Computed values

Crystal, Space group, Case, Functional, Remark, Result
MgLa2O4 (magnesium lanthanum oxide), "Cmce, No. 64", "(110) face, 7.5 Å thick layer", r2SCAN, -, specific surface energy 1.4 J m-2
WIr2Al8 intermetallic, "Immm, No. 71", "(001) face, 5.5 Å thick layer", HSE06, -, E_vac − E_F 4.5 eV
BaRhBiO6 (barium rhodium bismuth oxide), "P312, No. 149", -, r2SCAN, -, cell length a 5.425 Å; unit-cell parameter c 5.730 Å
Ag2TcBr6 (silver technetium bromide), "R-3, No. 148", -, optB88-vdW, -, average DOS within approximately ±0.2 eV of the Fermi level 1.084 states/eV per atom
ScNb2Si2 (scandium niobium silicide), "P4/mbm, No. 127", "(100) face, 17.1 Å thick layer", r2SCAN, -, mean nearest-neighbor separation 2.569 Å; vertical distance between the film's topmost and bottommost nuclei 15.78 Å; minimum atomic pair distance r_min 2.430 Å
A15 V3Co, -, "substitutional Ru impurity at the Co site (Ru_Co), 1 out of 8", HSE06, -, substitution energy E_sub -1.2 eV
La2Sb, Pnma, "(110) surface, 8.1 Å film", r²SCAN+D4+SOC, -, average DOS within approximately ±0.2 eV of the Fermi level 0.921 states/eV per atom
Sc4SiS3, "I4/mmm, No. 139", "substitutional Se impurity at the S site (Se_S) (site 1 of 2), 1 out of 12", HSE06, -, substitution energy E_sub 0.6 eV
Mg2RhNiSb2 (magnesium rhodium nickel antimonide), "Ibam, No. 72", -, r2SCAN, -, formation energy -0.5 eV per atom
MgCo6SbAs3, "P-6m2, No. 187", "neutral antisite Mg on the Co sublattice (Mg_Co) (4-fold site), periodic cell with 33 atoms", HSE06, -, average DOS within approximately ±0.4 eV of the Fermi level 0.204 states/eV per atom; spin polarization around the Fermi energy 36.16 %; M_tot per cell 19.03 μB; maximum local spin moment 1.804 μB
keutschite (AgCu2AsS4), -, "neutral antisite S on the As sublattice (S_As), periodic cell with 40 atoms", HSE06, doubtful, calculated max. energy gap near E_F 0.555 eV
Sc2RuZn4, P4/nmm, "(100) surface, 6.7 Å film", r2SCAN, -, specific surface energy 1.5 J m-2